According to r²SCAN, a nanosheet of boron arsenide [Fmm2] (3 layers thick) has a conduction band minimum below the vacuum level of 4.35 eV.

At the HSE06 level, a nanosheet of ordered W0.5Mo0.5S2 shows a conduction band minimum below the vacuum level of 4.00 eV.

At the LDA level, a nanosheet of 3R-tungsten disulfide [R3m] (5 layers thick) (remark: doubtful) shows a conduction band minimum below the vacuum level of 4.18 eV.

According to HSE03, As_{S} (next to 1 Pt and 2 Sn) in a sheet of SnPt2S6 (substitution level 1/18) (remark: doubtful) has a conduction band minimum below the vacuum level of 5.79 eV.

According to PBE, a sheet of Cu2WS2Se2 [Fmm2] (1 layer) (remark: doubtful) has a conduction band minimum below the vacuum level of 3.71 eV.

At the HSE03 level, the trigonal tellurium(0001) surface (6.0-Å-thick slab) shows a conduction band minimum below the vacuum level of 4.75 eV. Measurements on Te (P3121) find an electron affinity of 4.6 eV.

According to PBE0@PBE, a nanosheet of Bi3SbSe4Te2 has a conduction band minimum below the vacuum level of 4.40 eV.

According to rev-vdW-DF2, a nanosheet of ordered In0.75Ga0.25S [Cm] (1L) (remark: doubtful) has a conduction band minimum below the vacuum level of 4.82 eV.

At the PBE+D3(BJ) level, a nanosheet of ordered GaSe0.5S0.5 [P-3m1] (3 layers thick) (remark: doubtful) shows a conduction band minimum below the vacuum level of 4.16 eV.

At the PBEsol level, the rock-salt barium selenide(001) surface (9.9-Å-thick slab) shows a conduction band minimum below the vacuum level of 2.45 eV. In the lab, BaSe (cubic, Fm-3m) shows an electron affinity of 0.95 eV (298 K).

According to PBE+D3, the cesium lead bromide(100) surface [I4/mcm] (12.2-Å-thick slab) has a conduction band minimum below the vacuum level of 3.46 eV.

According to PBEsol, the zinc telluride(110) surface (15.0-Å-thick slab) has a conduction band minimum below the vacuum level of 3.53 eV. Measurements on ZnTe (F-43m) find an electron affinity of 3.5 eV (300 K).